gaseous [TaCl5]2 (name: tantalum pentachloride dimer) was studied in ωB97X-D3(BJ), where its Hirshfeld net atomic charge on each tantalum equals 0.54 e, its least positive Hirshfeld partial charge among the chlorine atoms equals -0.14 e and its max. Hirshfeld charge on one Cl atom equals -0.08 e.